DFT results

Cd4Zn2S5Te [Cm], neutral Te-on-Cd antisite (site 3 of 4), 24-atom cell, from the pure elements; r²SCAN+D3(BJ)-ATM (remark: doubtful: it includes the strain energy of another functional's geometry); formation energy: 3.28 eV
ZnSiO3 [Ibam], Bi substituting for Si, 1 in 8; PBEsol; substitution energy: 7.10 eV
MgTaPd6 [P4/mmm], neutral Ta vacancy, 32-atom cell, from the pure elements; PBEsol; formation energy: 4.25 eV
Ti2WGe2 [P4/mbm], (101) surface, 12.3 Å film; r²SCAN; D(E) averaged from about 0.2 eV below to about 0.2 eV above E$_F$: 0.553 states/eV per atom